[r²SCAN+rVV10] Fm-3m CaS(100) on Fm-3m AgBr(100): work of separation = 1.00 J/m², shortest distance across = 2.59 Å, interface dipole = -1.00 eV
[r²SCAN+rVV10] tungsten diselenide (0001) covered by bismuth dioxide (100): work of separation = 0.261 J/m², shortest distance across = 3.42 Å, interface dipole = 0.0400 eV
[r²SCAN+rVV10] xenon(111) covered by barium fluoride (111), fit 3: work of separation = 0.132 J/m², shortest distance across = 3.52 Å, interface dipole = 0.103 eV
[r²SCAN+rVV10] silver gallium selenide (101) covered by sodium bromide (110): work of separation = 0.325 J/m², shortest distance across = 2.78 Å, interface dipole = -0.633 eV
[r²SCAN+rVV10] zinc fluoride (100) covered by NdZn(110) (remark: this method failed a lab check: work of separation): work of separation = 1.73 J/m²
[r²SCAN+rVV10] cadmium diphosphide (100) covered by zinc selenide (110): work of separation = 0.782 J/m², shortest distance across = 2.38 Å, interface dipole = 0.728 eV
[r²SCAN+rVV10] Fm-3m RbCl(100) on Pm-3m CsPbF3(100): work of separation = 0.419 J/m², shortest distance across = 2.79 Å, interface dipole = 0.880 eV
[r²SCAN+rVV10] ruthenium diboride (110) covered by aluminum(110): work of separation = 2.72 J/m², shortest distance across = 2.32 Å, contact potential = -1.30 eV
[r²SCAN+rVV10] P-3m1 MgI2(0001) on R-3 CaSnO3(0001): work of separation = 0.262 J/m², shortest distance across = 3.27 Å, interface dipole = 0.258 eV
[r²SCAN+rVV10] Fm-3m NiSi2(111) on P21/c HfO2(10-1) (remark: this method failed a lab check: work of separation): work of separation = 1.34 J/m²
[r²SCAN+rVV10] hexagonal gallium nitride (112̄0) covered by thallium(101̄0) (remark: this method failed a lab check: work of separation): work of separation = 0.895 J/m²
[r²SCAN+rVV10] R-3m CdCl2(0001) on R-3 SbI3(0001): work of separation = 0.174 J/m², shortest distance across = 3.65 Å, interface dipole = -0.0288 eV
[r²SCAN+rVV10] tantalum(V) nitride (110) covered by zinc germanium phosphide (100): work of separation = 1.06 J/m², shortest distance across = 1.85 Å, interface dipole = 0.209 eV
[r²SCAN+rVV10] P63mc BeO(10-10) on P-3m1 Mg3Sb2(10-11): work of separation = 0.787 J/m², shortest distance across = 2.06 Å, interface dipole = -0.155 eV
[r²SCAN+rVV10] chromium monoboride (111) covered by titanium nitride (100), fit 3: work of separation = 2.43 J/m², shortest distance across = 2.22 Å, contact potential = -2.37 eV
[r²SCAN+rVV10] nickel monoaluminide (110) bonded to Sn-terminated 211 MAX-structured titanium tin carbide (0001): work of separation = 2.00 J/m², work of adhesion (at most twice the metal's surface energy) = 2.00 J/m², contact angle = 89.9 degrees, spacing = 2.43 Å